Simulation summary

1. PtZn3 in I4/mmm, (100) surface, 5.7 Å film: HSE06 (remark: doubtful) density of states within about 0.2 eV of the Fermi level 0.227 states/eV per atom
2. TlSe-type InGaTe2 in I4/mcm, Sn substituting for In, 1 in 8: WC (remark: doubtful: the cell's symmetry or starting geometry may have kept it from a lower structure) substitution energy 0.41 eV
3. Ag2HgGeS3Te in Cm: HSE06 calculated smallest direct gap 0.900 eV
4. layered perovskite distrontium ruthenate: r2SCAN+rVV10 density of states within about 0.4 eV of the Fermi level 0.455 states/eV per atom